{"formula": "Sr2PbMnBr8", "sg": "P2/m", "xc": "r2SCAN+U+rVV10", "volume [Å³ per atom]": 33.9}
{"formula": "IrTaV2", "sg": "P42/mmc, tetragonal", "xc": "DFT (r2SCAN)", "quadrupole coupling size (V) [MHz]": 2.50, "highest NQR line (V) [MHz]": 0.511}